Calculations on WNbS₂Se₂ (space group #156) (+3% biaxial strain in the (0001) plane) with PBE+D3(BJ) yield a lattice constant a of 3.383 Å, a lattice constant c of 12.22 Å, a density of 6.836 g/cm³, a mean distance to the nearest neighbour of 2.499 Å, a shortest distance from Nb to its first shell of neighbours of 2.464 Å and a longest distance from Nb to its first shell of neighbours of 2.603 Å.
With DFT (r2SCAN), we obtain for Hf₂SrBaO₆ (space group #123) (at 3 GPa) a volume of 13.9 Å³ per atom.
Calculations on Ga2AlPAs2 (space group Pm) with DFT (r2SCAN) yield a calculated smallest direct gap of 1.665 eV.
Calculations on SnPb₂GeF₈ (space group #99) with rVV10 (remark: without LO-TO splitting) yield a highest zone-center phonon frequency of 479 cm⁻¹.
With DFT (PBEsol), we obtain for Lu₂O₂Se (space group #164) (remark: doubtful) a mean distance from the Lu site to its 4 nearest neighbours of 2.218 Å.
Calculations on Ga2PSb (space group P4/mmm) with SevenNet-0 (machine-learned potential) yield a formation energy of 0.05 eV per atom.
Calculations on NbBiAg₂O₆ (space group #148) (at 2 GPa) with DFT (PBE) yield a lattice constant a of 5.649 Å, a lattice constant c of 14.16 Å, a density of 7.812 g/cm³, a mean distance to the nearest neighbour of 2.079 Å and a mean distance from the Ag site to its 3 nearest neighbours of 2.308 Å.
With DFT (r2SCAN), we obtain for TiZrN₂ (space group #187) a volume of 10.8 Å³ per atom.
With DFT (PBEsol), we obtain for Sc₂ZnO₄ spinel (-2% biaxial strain in the (001) plane) a calculated band gap of 3.02 eV.
With DFT (PBEsol), we obtain for AlScLa₂O₆ (space group #123) (at 7.5 GPa) a calculated band gap of 2.81 eV.
Calculations on VTi₂HfO₈ (space group #3) (+0.8% biaxial strain in the (010) plane) with DFT (PBEsol) yield a largest spin moment on one atom of 0.707 μB, an energy relative to the unstrained cell of 1.445 meV/atom and a mean in-plane stress, positive in tension of 2.800 GPa.
With r2SCAN+rVV10, we obtain for W₃Ta₃N₄ (space group #99) (+1.5% uniaxial strain along [001]) a density of states within about 0.2 eV of the Fermi level of 0.253 states/eV per atom.